Q: What does RPBE give for Rb2WSe4 (Pnma) (compare: mixture)?
A: The RPBE equilibrium volume is 41.46 Å³/atom and the RPBE formation energy is -0.850 eV per atom.